First-principles data

crystal & symmetry & system & functional & remark & quadrupole coupling eQVzz/h of ¹⁷O [MHz] & net spin on the atom (in its Voronoi cell) [electrons] \\
\hline
alpha-Al$_{2}$O$_{3}$ & R$\bar{3}$c & Cl$_{\mathrm{O}}$–Y$_{\mathrm{Al}}$, charge +2, spin 1/2, about C1 symmetry, nucleus: O with 3 Al at 1.87 to 2.00 Å, with the most spin & r2SCAN on HSE06 geometries & - & -9.51 & 0.585 \\
beta-Ga2O3 & C2/m & Mg on Ga's site next to interstitial Ga, charge +1, spin 1/2, on the Ga site with 6 O at a mean 2.00 Å, about C1 symmetry, nucleus: O with 4 Ga at 1.90 to 2.11 Å, 1.91 Å from the atom with the most spin & r2SCAN on HSE06 geometries & this charge is never the stable one & 1.84 & 0.063 \\